First-principles data

Compound, Case, Theory, Remark, Result
a free-standing (011) film of 8 cation layers cut from polar orthorhombic (Pca21) ZrO2, "polar axis c, with 2 H2O taken up on each face per 38 Å² cell", r2SCAN on r2SCAN+rVV10 geometries, the same calculation in r2SCAN+rVV10 missed its lab check; includes the effect of the field from its faces' net charge; the bare film is only metastable; it may have no barrier to the lower form; only metastable, binding energy per adsorbed H2O relative to the pristine film (negative for favorable binding) -1.578 eV
"free-standing Hf0.5Zr0.5O2 slab (parent phase: tetragonal P42/nmc, orientation: (100), cation layers: 8)", "indexed with a = 3.6 Å, b = 3.6 Å, c = 5.2 Å, alternating Hf/Zr layers, coverage of 1 NH3 per 37 Å² surface cell on each side", LDA on r2SCAN+rVV10 geometries, not checked against measurements; the bare film is only metastable; it may have no barrier to the lower form; only metastable, binding energy per adsorbed NH3 relative to the pristine film (negative for favorable binding) -2.009 eV